Calculated properties

At the PBEsol level, CuPdP (space group F-43m) shows a phonon-limited resistivity at 300 K of 16.2 μΩ cm.
At the PBEsol level, trigonal NiRu2 (space group #164) (on the lattice of NiCu2) shows a phonon-limited resistivity at 300 K of 9.4 μΩ cm.
At the r²SCAN level, monoclinic AuPdIn (space group #12) shows a phonon-limited resistivity at 300 K of 12.7 μΩ cm.
According to r²SCAN, hexagonal BaPt3Cu2 (space group #191) has a phonon-limited resistivity at 300 K of 19.0 μΩ cm.
At the r²SCAN level, BaCu2Sn (space group R-3m) (on the lattice of BaAu2Sn) shows a phonon-limited resistivity at 300 K of 45.9 μΩ cm.
According to PBEsol, Hf2Ta2C3 (space group I4/mmm) has a phonon-limited resistivity at 300 K of 43.1 μΩ cm.
According to r²SCAN, rhombohedral Ta2GaC (space group #166) has a phonon-limited resistivity at 300 K of 32.1 μΩ cm.
At the r²SCAN level, tetragonal NbIrCo2 (space group #123) (+1.6% biaxial strain in the (110) plane, other dimensions held) shows a phonon-limited resistivity at 300 K of 12.1 μΩ cm.
At the r²SCAN level, orthorhombic WMoPt2 (space group #65) (remark: doubtful) shows a phonon-limited resistivity at 300 K of 24.9 μΩ cm.
At the r²SCAN level, orthorhombic IrCoCu2Al4 (space group #35) (remark: doubtful) shows a phonon-limited resistivity at 300 K of 22.3 μΩ cm.
According to PBEsol, orthorhombic TaMoPd2 (space group #65) has a phonon-limited resistivity at 300 K of 15.4 μΩ cm.
According to PBEsol, hexagonal Ti6AgSb2 (space group #189) has a phonon-limited resistivity at 300 K of 74.3 μΩ cm.
According to r²SCAN, hexagonal Zr3C2Si (space group #194) has a phonon-limited resistivity at 300 K of 30.4 μΩ cm.
According to r²SCAN, TaNb2W2V (space group Cmmm) has a phonon-limited resistivity at 300 K of 14.4 μΩ cm.
According to r²SCAN, ZrCuGe (space group P4/nmm) has a phonon-limited resistivity at 300 K of 14.5 μΩ cm.
According to PBEsol, cubic Zr2MoPd (space group #225) has a phonon-limited resistivity at 300 K of 11.5 μΩ cm.